Calculated properties

CeCu2Si2 (space group I4/mmm) by LDA (remark: doubtful: it includes the strain energy of another functional's geometry) => formation energy from the elements -0.57 eV atom⁻¹
LaAlGeO5 (space group C2/c) by r2SCAN => formation energy from the elements -2.99 eV atom⁻¹
CdZnPb2As4 (space group I-4) by PET-OMAD-S (machine-learned potential) => formation energy from the elements 0.07 eV atom⁻¹
TaMoRuRh5 (space group Amm2) by PBEsol => formation energy from the elements -0.40 eV atom⁻¹
ordered Cd0.25Zn0.375Hg0.375S0.75Se0.25 (space group P1) by PBEsol => formation energy from the elements -0.49 eV atom⁻¹
SrAgVTe3 (space group P2_1/m) by HSE06 (remark: doubtful: it includes the strain energy of another functional's geometry) => formation energy from the elements -0.95 eV atom⁻¹
La3InGa (space group Fmmm) by r2SCAN => formation energy from the elements -0.57 eV atom⁻¹
CrMnSe4 (space group P2/m), two-dimensional (2D) nanosheet, 1L nanosheet by HSE06 (remark: doubtful: it includes the strain energy of another functional's geometry) => formation energy from the elements -0.56 eV atom⁻¹
Ga3AlSeTe5 (space group Cm) by PET-OMAD-S (machine-learned potential) => formation energy from the elements -0.34 eV atom⁻¹
BeZn2CdSeTe3 (space group Cm) by r2SCAN => formation energy from the elements -0.55 eV atom⁻¹
Rb3K3Cd6AsP5 (space group P31m) by HSE06 => formation energy from the elements -0.40 eV atom⁻¹
Sr3Mn2NiO9 (space group P-3m1) by r2SCAN => formation energy from the elements -2.30 eV atom⁻¹
Sc3Sn3Si2 (space group P-62m) by OFR2 (remark: doubtful: it includes the strain energy of another functional's geometry) => formation energy from the elements -0.46 eV atom⁻¹
Sc3NiAl3Si2 (space group P-62m) by PBEsol => formation energy from the elements -0.78 eV atom⁻¹
Y3Sc2InN6 (space group Cmmm) by PBEsol => formation energy from the elements -1.51 eV atom⁻¹
BaHAt (space group P4/nmm) by PET-MAD-S 1.6 (machine-learned potential) => formation energy from the elements -1.37 eV atom⁻¹
Mg4Au3As (space group R-3m) by r2SCAN-L (remark: doubtful: it includes the strain energy of another functional's geometry) => formation energy from the elements -0.47 eV atom⁻¹
WMn2Si (space group Fm-3m) by PET-OMat-S (machine-learned potential) => formation energy from the elements -0.32 eV atom⁻¹
Sr2LaRh (space group R3m) by r2SCAN => formation energy from the elements -0.32 eV atom⁻¹
MgB7 (space group Imma) by BEEF-vdW => formation energy from the elements -0.13 eV atom⁻¹
WMo2Cr (space group F-43m) by LDA (remark: doubtful: it includes the strain energy of another functional's geometry) => formation energy from the elements 0.08 eV atom⁻¹
CdCoOS (space group P4/nmm) by PBEsol => formation energy from the elements -0.51 eV atom⁻¹
Au6MgCu7 (space group Amm2) by optB88-vdW (remark: doubtful: it includes the strain energy of another functional's geometry) => formation energy from the elements -0.09 eV atom⁻¹
Hg4BiS2Cl5 (space group P2_1) by PET-OMat-S (machine-learned potential) => formation energy from the elements -0.71 eV atom⁻¹
Ga2SiS (space group I-42d) by PBEsol+D3(BJ) (remark: doubtful: it includes the strain energy of another functional's geometry) => formation energy from the elements -0.28 eV atom⁻¹
Zr3Nb3Sn2Pb (space group P-62m) by PBEsol => formation energy from the elements -0.17 eV atom⁻¹
Cu2RhSe4 (space group P2/m) by PBEsol => formation energy from the elements -0.27 eV atom⁻¹
La2ScAlO6 (space group R-3) by HSE06 => formation energy from the elements -3.60 eV atom⁻¹
ScTaO4 (space group Pmn21) by HSE06 => formation energy from the elements -3.26 eV atom⁻¹
Mg2IrZn2 (space group C2/c) by HSE06 (remark: doubtful: it includes the strain energy of another functional's geometry) => formation energy from the elements -0.30 eV atom⁻¹
La2Y3 (space group R-3m) by BEEF-vdW => formation energy from the elements 0.02 eV atom⁻¹
PdTl2Br6 (space group Fm-3m) by PBEsol => formation energy from the elements -0.67 eV atom⁻¹